hexagonal La2O3 (space group P-3m1), Cu on La's site, charge +1, spin 1/2, about C1 symmetry by r2SCAN on HSE06 geometries (remark: a lower, rearranged state exists) -> net spin on all the Cu atoms 0.00 electrons, net spin on all the La atoms -0.01 electrons, net spin on all the O atoms 1.01 electrons
gaseous Sn(SiH3), name: (silyl)tin by G0W0@ωB97X-D3(BJ)//ωB97X-D3(BJ) (remark: not checked against measurements) -> binding energy of occupied level 7 (counted from the highest, with levels of like energy grouped) 17.6 eV
inward diffusion of N at the Ni/Si-terminated NiSi(010) surface, axes b < a < c, the most weakly bound atom of an adsorbed layer of 10.4 N atoms/nm² (6 per cell), with the others left on the surface, from its most stable site on the surface to that up to 2.15 Å deep by BEEF-vdW + harmonic transition-state theory on rescaled rev-vdW-DF2 geometries and vibrations (remark: not checked against measurements; a lower route may have been missed; the saddle leads to a state with a displaced host atom) -> log10 of the rate constant in s⁻¹ (200 °C) -2.6, log10 of the rate constant in s⁻¹ (300 °C) 0.1, log10 of the rate constant in s⁻¹ (400 °C) 2.1
isolated Mn adatom on graphene under 3% biaxial tensile strain by rev-vdW-DF2 (remark: the same calculation in r2SCAN+rVV10 missed its lab check on barriers; a closer site of lower spin may have been missed) -> hopping diffusion barrier in the easiest direction 0.082 eV
orthorhombic perovskite lead zirconate (space group Pbam), point defect Coᵢ by DFT-r2SCAN -> Bader charge of the Co atom (defect charge -3) -0.33 e
O vacancy with Mg in place of Hf beside it near the interface of monoclinic HfO2(001) on amorphous SiO2, interface 1, 0.2 Å deep in the monoclinic HfO₂ by DFT-HSE06 (remark: one site in one model) -> net spin moment (charge state -2) 0.00 μB
gas-phase reaction Hf(MeCp)2(CH3)2 + Si(OH)2(OSiH3)2 → Hf(OSi(OH)(OSiH3)2)(MeCp)2(CH3) + CH4, second reactant: a molecular model of a geminal silanol; surface modeled: silica by r2SCAN-D4//ωB97X-D3(BJ) (remark: not checked against measurements) -> activation enthalpy at 298 K (from separated reactants, singlet path) -5.1 kJ/mol
inward diffusion of P at the Si-terminated ZrSi2(021) surface, axes c < a < b, 1.6 P atoms/nm², from its most stable site on the surface to that up to 2.58 Å deep by r2SCAN+rVV10 on rescaled rev-vdW-DF2 geometries (remark: not checked against measurements; the saddle leads to a state with a displaced host atom) -> overall barrier (without zero-point energy) 4.26 eV
amorphous HfO2 with 6.7 F per nm², Cl atom (bonded to Hf, and to Hf of the surface) of intact adsorbed HfCl4, coverage 0.84 per nm² by HSE06 ΔSCF on r2SCAN+rVV10 geometries (remark: its lab check passed, but had no case like this; one small patch, and a learned potential made the glass; the surface is metastable, as it has a lower form; a bond of the surface opens) -> core-level Cl 2p3/2 binding energy (from the vacuum level of the adsorbate-free surface, calibrated to one measured line) 204.24 eV
zinc blende ZnO with Na on 8.33% of the cation sites and Al on 8.33% of the cation sites, stress-free, one quasi-random Zn40Na4Al4O48 cell by DFT (LDA) (remark: not checked against measurements) -> energy relative to the wurtzite phase -3.3 meV per formula unit
O vacancy near the interface of SiO2 on Si3N4 (model 2), 2.2 Å from interface 1 in a-SiO₂, coordinated by 2 Si by DFT-HSE06 (remark: one site in one model) -> net spin moment (charge state -1) 1 μB, shortest distance across the vacancy, Si-Si (charge state -1) 2.62 Å, largest Hirshfeld spin of one atom, on Si (charge state -1) 0.44 μB
EtOH adsorbed on GaN(0001), with three Cl for every four top Ga atoms, coverage 0.95 per nm², intact by r2SCAN+rVV10 (remark: the slab has an unscreened polarization field; a bond of the surface opens) -> net Bader charge on the adsorbate 0.05 e, vacuum level shift on adsorption -0.21 eV